Simulation summary

Dissolved Pd in Mo2C (Pbcn) (rich limits set by the pure elements or spontaneous vacancies, ignoring other compounds) was studied in RPBE on r2SCAN geometries (remark: the same calculation in r2SCAN missed its lab check), where its equilibrium activation energy Q for diffusion via Mo vacancies in the Mo-rich limit, measured from its lowest-energy site equals 4.82 eV and its C-rich equilibrium activation enthalpy of diffusion via V_Mo, with its most stable site as the zero of energy equals 4.55 eV.